Calculated properties

When monoclinic ordered CuAlSe₀.₅S₀.₅Te (space group C2) (uniaxial [010] strain of +1.5%) is calculated with DFT (PBEsol), the calculated lowest direct bandgap is 0.688 eV.

When Sc3Sb2Te (space group P-3m1) is calculated with SG4, the ΔEf is -1.06 eV per atom.

When monoclinic ordered ZnS₀.₄Se₀.₂Te₀.₄ (space group Cm) ((001) in-plane biaxial strain of -1%) is calculated with SevenNet-0 (machine-learned potential), the mean atomic volume is 24.2 Å^3/atom.

We ran DFT (r2SCAN) on monoclinic Ba₂CaWO₆ (space group C2/m) (uniaxial [001] strain of -2%) and found that its longest Ba bond length in the first coordination shell is 3.098 Å and its strain averaged over the two transverse directions is 0.610 %.

We ran DFT (r2SCAN) on tetragonal YPd₂B₂C (space group I4/mmm) and found that its calculated E_gap is 0.00 eV. As measured, it has a band gap of 0 eV (a metal, no gap).

When tetragonal NaCdPSe₄ (space group I-4) is calculated with DFT (r2SCAN) (remark: without LO-TO splitting), the ω_max(Γ) is 428 cm^-1.

We ran DFT (LDA) on rhombohedral ordered GeS₀.₂Se₀.₄Te₀.₄ (space group R3m) ((0001) in-plane biaxial strain of -1%) and found that its calculated E_gap is 0.00 eV.

When V2Ir3Al (space group P4/mmm) is calculated with DFT (PBEsol), the electronic DOS in a window of about ±0.2 eV centered on the Fermi energy is 0.772 states/eV per atom, the Hill shear modulus is 144.7 GPa, the Hill-averaged Young's modulus is 370.3 GPa, the elastic tensor component C11 is 529.8 GPa, the elastic tensor component C12 is 118.5 GPa and the elastic tensor component C13 is 207.8 GPa.

When monoclinic Sc₂YGaN₄ (space group C2/m) (in the Sc₂InGaN₄ lattice) is calculated with DFT (r2SCAN), the calculated lowest direct bandgap is 1.575 eV.

When hexagonal CrAl₂ (space group P6/mmm) is calculated with MACE-MPA-0 (machine-learned potential), the mean atomic volume is 13.8 Å^3/atom.

When HfNb2N (space group P4/nmm) is calculated with HSE12s, the electronic DOS in a window of about ±0.2 eV centered on the Fermi energy is 0.620 states/eV per atom.

We ran HSE12 on cubic Ag₃Ga (space group Pm-3m) (remark: doubtful: the k-mesh, or the interpolation on it, may be too coarse) and found that its electronic DOS in a window of about ±0.2 eV centered on the Fermi energy is 0.253 states/eV per atom and its average Fermi velocity is 13.52 10⁵ m/s.

When rhombohedral RbCl (space group R3m) is calculated with TPSS (remark: doubtful: it includes the strain energy of another functional's geometry), the E − E_rocksalt is 25.90 meV atom⁻¹.

We ran OFR2 on tetragonal YMn₂Ga₂C (space group P4/mmm) (-3% [100] uniaxial strain, lateral dimensions fixed) and found that its electronic DOS in a window of about ±0.2 eV centered on the Fermi energy is 0.464 states/eV per atom, its spin polarization around the Fermi energy is -10.31 % and its maximum atom-resolved spin moment is 2.165 μB.

When KSmTe2 (space group R-3m) is calculated with BEEF-vdW, the net magnetic moment μ is 1.26 μB per atom.

When PbCd2ZnSe4 (space group Pm) (+2.4% biaxial strain in the (001) plane) is calculated with DFT (r2SCAN), the calculated lowest direct bandgap is 1.596 eV.